Cu1 Ni3(110) (No. 123), film thickness 8.7 Å
functional: PBEsol
magnetization M: 0.46 μB per atom

As2 Ga1 In1(100) (No. 115), film thickness 6.2 Å
functional: r2SCAN+D3(BJ)-ATM
computed VBM–CBM gap: 0.45 eV
expt.: Ga0.5In0.5As (alloy, F-43m): band gap = 0.72 eV (polycrystal, 300 K, direct, n = 5e16 to 2.5e18 cm-3, photoconductivity)

Ag1 Pd8 Zn2 (No. 12)
functional: PBEsol
electronic density of states near the Fermi level (within about 0.4 eV): 0.823 states/eV per atom

monoclinic Nb₆C₅ (No. 12), Ta(Nb) (site 1 of 2), substituted fraction x = 1/18
functional: PBEsol
substitution energy: -0.09 eV